Computed values

We ran SevenNet-0 (machine-learned potential) on neutral indium on the aluminum site (InAl) in rhombohedral In<sub>2</sub>GaAlO<sub>6</sub> in No. 146 (40-atom supercell, elemental reference states) and found that its formation energy is 3.69 eV.

We ran LDA on a neutral Mo-on-Si antisite in A15 Mo3Si in Pm-3n (32-atom cell, Si-rich) (remark: doubtful: it includes the strain energy of another functional's geometry) and found that its formation energy is 2.51 eV.

We ran rev-vdW-DF2 on a neutral C interstitial in graphite (C) in P63/mmc (48-atom cell, from the pure elements) and found that its formation energy is 7.07 eV.

We ran PBE on a neutral zirconium-site vacancy (VZr) in tetragonal HfGeZr<sub>2</sub>S<sub>8</sub> in No. 111 (24-atom supercell, elemental reference states) and found that its formation energy is 7.29 eV.

We ran PBEsol on a neutral nitrogen-site vacancy (VN) (site 2 of 3) in rhombohedral Y<sub>2</sub>Sc<sub>3</sub>N<sub>5</sub> in No. 166 (30-atom supercell, elemental reference states) (remark: doubtful) and found that its formation energy is 3.37 eV.

We ran PBEsol on a neutral zirconium-site vacancy (VZr) in monoclinic ordered Hf<sub>0.5</sub>Zr<sub>0.5</sub>O<sub>2</sub> in No. 12 (36-atom supercell, elemental reference states) and found that its formation energy is 17.99 eV.

When neutral chromium on the manganese site (CrMn) in cubic MnCr<sub>2</sub>S<sub>4</sub> in No. 227 (28-atom supercell, elemental reference states) is calculated with PBE (remark: doubtful: it includes the strain energy of another functional's geometry), the formation energy is 0.78 eV.

When a neutral carbon-site vacancy (VC) (next to 1 Si and 3 Ti) in rhombohedral TiSiC<sub>2</sub> in No. 160 (28-atom supercell, elemental reference states) is calculated with MACE-MPA-0 (machine-learned potential), the formation energy is 0.56 eV.

When a neutral As-on-In antisite (next to 4 Sb) in In2Al3As2Sb3 in Cm (30-atom cell, from the pure elements) is calculated with r2SCAN+D3(BJ) (remark: doubtful: it includes the strain energy of another functional's geometry), the formation energy is 1.48 eV.

We ran PET-MAD-S 1.6 (machine-learned potential) on a neutral sulfur-site vacancy (VS) in trigonal Cd<sub>4</sub>SSe<sub>2</sub>Te in No. 156 (32-atom supercell, elemental reference states) and found that its formation energy is 2.99 eV.

We ran PET-OMAD-S (machine-learned potential) on neutral copper on the indium site (CuIn) (4-fold site) in cubic CuIn<sub>5</sub>Se<sub>8</sub> in No. 216 (28-atom supercell, elemental reference states) and found that its formation energy is 1.57 eV.

When a neutral H interstitial in ZrMoN2 in P-6m2 (32-atom cell, from the pure elements) is calculated with PBEsol, the formation energy is 0.45 eV.

When a neutral germanium-site vacancy (VGe) in tetragonal PbSiGe<sub>2</sub> in No. 115 (32-atom supercell, elemental reference states) is calculated with PBE (remark: doubtful: it includes the strain energy of another functional's geometry), the formation energy is 0.39 eV.

When a neutral ruthenium-site vacancy (VRu) in hexagonal ThRu<sub>3</sub>B<sub>2</sub> in No. 191 (36-atom supercell, elemental reference states) is calculated with PET-OMat-S (machine-learned potential), the formation energy is 2.36 eV.

When neutral tantalum on the molybdenum site (TaMo) in rhombohedral TaWMoN<sub>3</sub> in No. 146 (24-atom supercell, elemental reference states) is calculated with PET-OMat-S (machine-learned potential), the formation energy is -1.53 eV.

When the neutral sulfur self-interstitial (S<sub>i</sub>) in sulphotsumoite (Bi<sub>3</sub>Te<sub>2</sub>S) (36-atom supercell, elemental reference states) is calculated with r2SCAN+D4 (remark: doubtful: it includes the strain energy of another functional's geometry), the formation energy is 1.15 eV.

When a neutral tellurium-site vacancy (VTe) (site 2 of 3) in trigonal WMoSTe<sub>3</sub> in No. 156 (24-atom supercell, elemental reference states) is calculated with rev-vdW-DF2, the formation energy is 2.45 eV.

We ran PBEsol on a neutral Ti vacancy in BeTiB in P-6m2 (24-atom cell, from the pure elements) (remark: doubtful: it includes the strain energy of another functional's geometry) and found that its formation energy is 6.13 eV.

We ran LDA on neutral tellurium on the thallium site (TeTl) in rhombohedral TlBiSeTe in No. 160 (28-atom supercell, elemental reference states) and found that its formation energy is 1.55 eV.

When a neutral Sn vacancy in rutile SnO2 in P42/mnm (24-atom cell, Sn-rich) is calculated with PBEsol, the formation energy is 12.43 eV.

When a neutral N vacancy (site 4 of 6) in InAlN2 in P3m1 (36-atom cell, from the pure elements) is calculated with PET-OMat-S (machine-learned potential), the formation energy is 0.53 eV.

When a neutral gallium-site vacancy (VGa) in rhombohedral GaAl<sub>3</sub>As<sub>3</sub>Sb in No. 160 (32-atom supercell, elemental reference states) is calculated with PBE (remark: doubtful: it includes the strain energy of another functional's geometry), the formation energy is 2.68 eV.

When a neutral tellurium-site vacancy (VTe) (next to 1 Bi and 2 Sb) in a sheet of BiSbSeTe<sub>2</sub> (20-atom supercell, elemental reference states) is calculated with PBEsol, the formation energy is 1.43 eV.

When a neutral nitrogen-site vacancy (VN) (site 2 of 2) in orthorhombic Sc<sub>2</sub>AlN<sub>3</sub> in No. 71 (30-atom supercell, elemental reference states) is calculated with RPBE (remark: doubtful: it includes the strain energy of another functional's geometry), the formation energy is 3.07 eV.

We ran r2SCAN on a neutral O interstitial in 2H-TaSe2 in P63/mmc (24-atom cell, Ta-rich) (remark: doubtful: it includes the strain energy of another functional's geometry) and found that its formation energy is -1.30 eV.

We ran SevenNet-l3i5 (machine-learned potential) on neutral hydrogen at an interstitial site (H<sub>i</sub>) in diamond-cubic Ge (32-atom supercell, elemental reference states) and found that its formation energy is 0.82 eV.

When a neutral Au vacancy in MnFeAuAl in F-43m (32-atom cell, from the pure elements) is calculated with SevenNet-0 (machine-learned potential), the formation energy is 0.66 eV.

When a neutral N vacancy (site 1 of 4) in AlB5N6 in R3 (48-atom cell, from the pure elements) is calculated with PET-OMat-S (machine-learned potential), the formation energy is 5.41 eV.

We ran PBE+D3(BJ) on a neutral arsenic-site vacancy (VAs) in hexagonal Li<sub>3</sub>As in No. 191 (32-atom supercell, As-rich conditions) (remark: doubtful: it includes the strain energy of another functional's geometry) and found that its formation energy is 3.81 eV.

We ran rev-vdW-DF2 on a neutral Ni-on-Co antisite (site 1 of 2) in Co3NiSi8 in I4/mmm (24-atom cell, from the pure elements) (remark: doubtful: it includes the strain energy of another functional's geometry) and found that its formation energy is 0.17 eV.

We ran r2SCAN+D3(BJ) on a neutral Te vacancy in WMoS2Te2 in P-6m2 (24-atom cell, from the pure elements) (remark: doubtful: it includes the strain energy of another functional's geometry) and found that its formation energy is 1.75 eV.

When a neutral Cu-on-S antisite (5-fold site) in covellite CuS in P63/mmc (36-atom cell, Cu-rich) is calculated with WC (remark: doubtful: it includes the strain energy of another functional's geometry), the formation energy is 3.41 eV.